Simulation summary

* rock-salt scandium antimonide (space group #225), pressurized to 1.5 GPa: r2SCAN meta-GGA electron-phonon coupling constant λ 0.094, electrons' mean free path at 300 K 32.07 nm
* antiperovskite Ni$_{3}$InN: DFT (PBEsol) electron-phonon coupling constant λ 0.323, electrons' mean free path at 300 K 8.660 nm